{"formula": "isolated system of one neutral iron atom and one neutral niobium atom", "case": "lowest electronic state found, head-on collision, by centre-of-mass energy", "xc": "scalar-relativistic r2SCAN", "remark": "not checked against measurements", "distance of closest approach at 1000 eV [Å]": 0.594, "distance of closest approach at 3000 eV [Å]": 0.413}